Compound  Space group  Functional  V/N [A^3/atom]
trigonal Hf3Zr3FeSe2  P31m  PET-OMat-S (machine-learned potential)  19.2
tetragonal ZrTiPt2Pd4  P4/mmm  PET-OMAD-S (machine-learned potential)  15.1
ZnHgSeTe  C2  Stillinger-Weber (force field)  28.1
tetragonal MoCuAl4  P4/mmm  PBEsol  16.9